DFT-LDA gives rhombohedral Co1 Ni1 Pt2 Si2 in R3m a formation enthalpy of -0.55 eV per atom. vdW-DF2 predicts that LuCuNO in P4/mmm (remark: doubtful: it includes the strain energy of another functional's geometry) has a formation enthalpy of -1.46 eV per atom.